HSE06+D3 run on rhombohedral CdIn4As4Se in R3m finished: volume = 27.4 Å³/atom
HSE06 run on hexagonal Sn5W8O22 in P63/m finished: theoretical band gap = 2.37 eV
r2SCAN run on orthorhombic Th4CdGa3 in Imm2 finished: net magnetic moment = 0.16 μB/atom
r2SCAN0 run on orthorhombic Rb2HfO3 in Cmcm finished: theoretical least direct gap = 6.24 eV, density = 5.75 g/cm³, energy above competing phases = -48 meV/atom